First-principles data

r²SCAN ΔSCF on r²SCAN+rVV10 geometries run on bare MgO(100), surface Mg atom (bonded to 5 O; 2.2 Å below the adsorbate-free surface's top heavy atom) beside intact adsorbed SiHCl3, coverage 0.71 per nm² (remark: its lab check passed, but had no case like this; a bond of the surface opens) finished: Mg 2p3/2 binding energy shift relative to the substrate peak = 0.47 eV, Mg 2p3/2 XPS shift due to initial-state effects, measured from the substrate's own peak = 0.48 eV, Mg 2p3/2 XPS shift due to final-state effects, measured from the substrate's own peak = -0.01 eV